{"compound": "orthorhombic Sr₂Ta₂O₇(010) with a cubic SrPd₂(110) overlayer", "method": "r²SCAN+rVV10", "remark": "this method failed a lab check: work of separation", "ideal work of separation [J m-2]": 1.19}
{"compound": "crystalline Ta on amorphous Al2O3", "method": "DFT (r2SCAN)", "remark": "a learned potential made the glass; this method failed its lab check", "EWF [eV]": 3.829}
{"compound": "cubic Mg₂Ge(110) with a tetragonal CuInS₂(110) overlayer", "method": "r²SCAN+rVV10", "ideal work of separation [J m-2]": 1.05, "smallest cross-interface atomic separation [Å]": 2.36, "interface dipole potential step ΔV [eV]": 0.65}
{"compound": "amorphous Al₀.₆Zr₀.₄O₁.₄₆N₀.₁₆/GaN", "method": "dielectric-dependent PBE0", "remark": "a learned potential made the glass", "computed insulator bandgap Eg [eV]": 5.754}
{"compound": "Al substituting for Si at the NiSi₂(110)/Si(110) interface", "system": "1.59×10¹⁴ cm⁻²", "method": "DFT (r2SCAN)", "remark": "an idealized interface; this method failed its lab check", "change in n-type Schottky barrier height (doped − undoped) [eV]": -0.02}
{"compound": "1L MoSe₂ with a trigonal GeO₂(101̄0) overlayer", "method": "r²SCAN+rVV10", "remark": "an idealized interface; this method failed its lab check", "high-frequency (clamped-ion) inverse interface capacitance [m²/F]": 8.9, "excess equivalent oxide thickness Δteq at fixed ionic positions [Å]": 3.1}
{"compound": "amorphous Si1O1.45N0.36 on 3C-SiC", "method": "r²SCAN with hybrid band edges", "remark": "a learned potential made the glass; this method failed its lab check", "ΔEc (Si₁O₁.₄₅N₀.₃₆ relative to 3C-SiC) [eV]": 3.567, "ΔEv (hole barrier) [eV]": 1.606}
{"compound": "RhGa on β-Ga2O3(-201)", "method": "DFT (r2SCAN)", "areal energy density of the interface [J m-2]": 1.60}
{"compound": "Ibam SiSe2(010) on Pmmn CrSBr(001)", "method": "r²SCAN+rVV10 with HSE06 band edges", "valence band step from CrSBr to SiSe₂ [eV]": 0.68, "conduction band step from CrSBr to SiSe₂ [eV]": 1.60}
{"compound": "In₀.₇₅Ga₀.₂₅As₀.₃₇₅P₀.₆₂₅/InP heterostructure grown on InP(001)", "method": "HSE06 with spin–orbit coupling", "conduction band step from In₀.₇₅Ga₀.₂₅As₀.₃₇₅P₀.₆₂₅ to InP [eV]": 0.122, "valence band step from InP to In₀.₇₅Ga₀.₂₅As₀.₃₇₅P₀.₆₂₅ [eV]": 0.227, "computed Eg(In₀.₇₅Ga₀.₂₅As₀.₃₇₅P₀.₆₂₅) [eV]": 1.035, "computed Eg(InP) [eV]": 1.384}
{"compound": "monoclinic Y₂SiO₅(101̄) with an orthorhombic W₂C(101) overlayer", "method": "r²SCAN+rVV10", "remark": "this method failed a lab check: work of separation", "ideal work of separation [J m-2]": 2.17}
{"compound": "film of Ir₃Pb on amorphous ZrO₂", "method": "DFT (r2SCAN)", "remark": "a learned potential made the glass", "work function Φ of the detached electrode [eV]": 4.073, "unrelaxed W_sep [J m-2]": 0.400}
{"compound": "Zr/GaSb(110) Schottky contact", "method": "r²SCAN with HSE06 band edges", "remark": "this method failed a lab check: a barrier's change between two contacts on one III–V crystal; this method failed a lab check: a barrier's change between two nitrides or other such compounds on Si or Ge", "electron barrier height [eV]": 0.40, "hole barrier height [eV]": 0.14}
{"compound": "SiC(100) [F4̄3m] on top of cubic NiO(100)", "method": "r²SCAN+rVV10 with HSE06 band edges", "valence band step from NiO to SiC [eV]": 1.24, "conduction band step from NiO to SiC [eV]": -1.17}
{"compound": "cubic Cu₂O(111) with a tetragonal Ba₂CaWO₆(101) overlayer", "method": "r²SCAN+rVV10", "ideal work of separation [J m-2]": 1.36, "smallest cross-interface atomic separation [Å]": 1.84, "interface dipole potential step ΔV [eV]": -2.40}
{"compound": "hexagonal BaNiO₃(101̄0) with a monoclinic Ta₂O₅(100) overlayer", "method": "r²SCAN+rVV10", "ideal work of separation [J m-2]": 0.99, "smallest cross-interface atomic separation [Å]": 2.21, "interface dipole potential step ΔV [eV]": 2.92}
{"compound": "tetragonal CaCrO₄(101) with a cubic VN(100) overlayer", "method": "r²SCAN+rVV10", "remark": "this method failed a lab check: work of separation", "ideal work of separation [J m-2]": 1.21}
{"compound": "In0.0625Al0.6875Ga0.25As/Al0.875Ga0.125As on GaAs(001)", "method": "HSE06 with spin–orbit coupling", "conduction band step from In₀.₀₆₂₅Al₀.₆₈₇₅Ga₀.₂₅As to Al₀.₈₇₅Ga₀.₁₂₅As [eV]": -0.088, "valence band step from Al₀.₈₇₅Ga₀.₁₂₅As to In₀.₀₆₂₅Al₀.₆₈₇₅Ga₀.₂₅As [eV]": 0.133, "computed Eg(In₀.₀₆₂₅Al₀.₆₈₇₅Ga₀.₂₅As) [eV]": 1.920, "computed Eg(Al₀.₈₇₅Ga₀.₁₂₅As) [eV]": 1.965}
{"compound": "tetragonal Ba₃TiS₅(001) with an orthorhombic SiS₂(010) overlayer", "method": "r²SCAN+rVV10", "ideal work of separation [J m-2]": 0.28, "smallest cross-interface atomic separation [Å]": 3.17, "interface dipole potential step ΔV [eV]": 0.66}
{"compound": "P42/mnm CoF2(100) on R-3m CdCl2(0001)", "method": "r²SCAN+rVV10", "ideal work of separation [J m-2]": 0.21, "smallest cross-interface atomic separation [Å]": 2.99, "interface dipole potential step ΔV [eV]": 0.21}
{"compound": "KTaO₃/KₓAg₁₋ₓTaO₃ (x = 0.5) heterostructure grown on La₀.₅Y₀.₅Ga₀.₇₅In₀.₂₅O₃(001)", "method": "a dielectric-dependent hybrid with spin–orbit coupling", "valence band step from K₀.₅Ag₀.₅TaO₃ to KTaO₃ [eV]": -0.462, "computed Eg(KTaO₃) [eV]": 3.856, "computed Eg(K₀.₅Ag₀.₅TaO₃) [eV]": 3.483}
{"compound": "TiO₂(110) [P4₂/mnm] contacted by cubic HoTl(110)", "method": "r²SCAN+rVV10 with HSE06 band edges", "remark": "this method failed a lab check: a barrier's change between two metals on one substrate; 4f levels left out", "electron barrier height [eV]": 0.40, "hole barrier height [eV]": 2.98}
{"compound": "P63mc ZnO(11-20) on I4/mmm BaO2(001)", "method": "r²SCAN+rVV10 with HSE06 band edges", "valence band step from BaO₂ to ZnO [eV]": 0.14, "conduction band step from BaO₂ to ZnO [eV]": -1.19}
{"compound": "Pd(111) on HfO2(101) (tetragonal zirconia structure)", "method": "r²SCAN+rVV10", "remark": "this method failed a lab check: a work of adhesion's change between two substrates", "ideal work of separation [J m-2]": 1.33, "W_adh (upper limit 2 × metal surface energy) [J m-2]": 1.33, "contact angle [degrees]": 107}
{"compound": "monoclinic Ba₂Bi₂O₅(101̄) with a cubic Mo(111) overlayer", "method": "r²SCAN+rVV10", "smallest cross-interface atomic separation [Å]": 1.88, "interface dipole potential step ΔV [eV]": 2.20}
{"compound": "Rh(001) on top of olivine-type BeAl₂O₄(100)", "method": "r²SCAN+rVV10", "interface spacing [Å]": 1.79}
{"compound": "Rh(111) on top of scheelite-type BaWO₄(101)", "method": "r²SCAN+rVV10", "interface spacing [Å]": 2.26}
{"compound": "P42/nmc HfO2(100) on R-3 ZnTiO3(10-14)", "method": "r²SCAN+rVV10 with HSE06 band edges", "valence band step from ZnTiO₃ to HfO₂ [eV]": 0.39, "conduction band step from ZnTiO₃ to HfO₂ [eV]": 1.93}
{"compound": "rhombohedral RhF₃(011̄2) with a hexagonal Nb₄AlC₃(0001) overlayer", "method": "r²SCAN+rVV10", "smallest cross-interface atomic separation [Å]": 1.79, "interface dipole potential step ΔV [eV]": -3.66}
{"compound": "Ta(110) on top of olivine-type BeAl₂O₄(101)", "method": "r²SCAN+rVV10", "interface spacing [Å]": 1.64}
{"compound": "Mo0.5W0.5Te2 on PtSTe", "method": "r²SCAN+rVV10 with HSE06 band edges", "conduction band step from PtSTe to Mo₀.₅W₀.₅Te₂ [eV]": 0.055}
{"compound": "NbZn₃/AlGaAs₂(001) Schottky contact", "method": "r²SCAN with HSE06 band edges", "remark": "this method failed its lab check", "electron barrier height [eV]": 0.82, "hole barrier height [eV]": 0.92}